Task: estimate the r²SCAN result for the (10-11) surface of Fe5Si3 (P63/mcm) (ending in Fe over FeSi).
Answer: m$_{loc}$ of the uppermost Fe sites 2.90 μB

Task: estimate the r2SCAN with HSE06 band edges result for Mg$_\text{i}$ in ordered Mg$_{0.5}$Zn$_{0.5}$S (Pmc2$_{1}$).
Answer: unpaired electron count at charge +2 0.00 and unpaired electron count at charge +1 1

Q: What does r2SCAN with HSE06 band edges give for Zn on Ba's site in Ba2ZnSi2O7 (C2/c)?
A: The E$_{ZPL}$ (hole capture, initial charge -1) is 4.43 eV, the E$_{rel}$ (h⁺ capture at q = -1) is 1.59 eV, the average phonon energy for hole capture in charge state -1 is 43 meV, the classical hole capture barrier (q = -1) is 1.27 eV, the peak emission energy E$_{em}$ for hole capture at charge -1 (if radiative) is 2.84 eV and the PL FWHM (300 K, hole capture, initial charge -1) is 0.75 eV.

Q: What does r2SCAN+U give for the (101) surface of BaCrF4 (I4/mcm) (ending in F over Ba, from the bulk band edges)?
A: The E$_{vac}$ − E$_{VBM}$ is 3.56 eV.

Task: estimate the HSE result for the (111) surface of TmNiBi (F-43m) (ending in Tm over Ni, from the bulk band edges) (remark: 4f levels left out).
Answer: electron affinity χ 2.97 eV

Q: What does r²SCAN give for the (10$\bar{1}$4) HfNbC$_{2}$ surface (R$\bar{3}$m) (terminated by HfNbC$_{2}$ over HfNbC$_{2}$)?
A: The mean tensile surface stress (τ$_{11}$ + τ$_{22}$)/2 is 3.6 N/m.

Task: estimate the r²SCAN result for the (010) FePSe surface (P2$_{1}$/c) (terminated by PSe over Fe, from the bulk band edges).
Answer: electron affinity χ 4.74 eV

Task: estimate the HSE result for Si$_\text{Al}$ in AgAlTe$_{2}$ (I$\bar{4}$2d) (remark: further charges may be stable).
Answer: transition level (-/+) above E$_{v}$ 1.43 eV and transition level (-/+) below E$_{c}$ 0.69 eV

Q: What does r²SCAN give for the (10-10) surface of GdAuSn (P63mc) (ending in AuSn over 2 Gd)?
A: The m$_{loc}$ of the uppermost Gd sites is 7.16 μB.

Q: What does r2SCAN+rVV10 give for the (001) laurionite-type Ba(OH)I surface (terminated by I over H)?
A: The γ$_{surf}$ is 0.34 J/m².

Task: estimate the HSE result for the (111) HP2-SiS$_{2}$ surface (terminated by S over Si and 4 S, from the bulk band edges).
Answer: electron affinity χ 3.54 eV

Task: estimate the r²SCAN result for Va$_\text{Sc}^{0}$ in Sc$_{3}$Al (P6$_{3}$/mmc) (Sc-rich chemical potentials).
Answer: E$_{form}$ 1.61 eV

Task: estimate the r2SCAN with HSE06 band edges result for N$_\text{S}$ in LaBiCu$_{2}$O$_{2}$S$_{2}$ (P4mm) (Wyckoff site 1a, x = 0, y = 0, z = 0.51).
Answer: donor level (0/+) above E$_{v}$ 0.50 eV, donor level (0/+) below E$_{c}$ 0.92 eV, acceptor level (-/0) above E$_{v}$ 0.70 eV and acceptor level (-/0) below E$_{c}$ 0.72 eV

Q: What does HSE give for B$_\text{Si}$ in Ca$_{4}$Al$_{2}$Si$_{2}$O$_{11}$ (C2)?
A: The donor level (0/+) above E$_{v}$ is 0.82 eV, the donor level (0/+) below E$_{c}$ is 5.75 eV, the acceptor level (-/0) above E$_{v}$ is 0.88 eV and the acceptor level (-/0) below E$_{c}$ is 5.69 eV.

Q: What does r2SCAN with HSE06 band edges give for N$_\text{O}$ in Ca$_{2}$B$_{6}$O$_{11}$ (P2$_{1}$/c) (atomic position 4e: 0.11, 0.64, 0.03)?
A: The no-phonon line energy for electron trapping by the defect in charge state 0 is 5.12 eV, the E$_{rel}$ (e⁻ capture at q = 0) is 1.34 eV, the mean phonon energy of the q → q − 1 electron-capture transition with q = 0 is 111 meV, the Huang–Rhys factor S (lower bound, electron capture, q = 0) is 12.0, the classical CC-diagram barrier to nonradiative electron trapping by a defect of charge 0 is 2.68 eV and the luminescence band maximum for radiative capture of an electron by the defect with charge 0 is 3.78 eV.

Task: estimate the HSE result for the (110) BaSi$_{6}$N$_{8}$ surface (Imm2) (terminated by half a plane of Ba over N, from the bulk band edges).
Answer: electron affinity χ 0.13 eV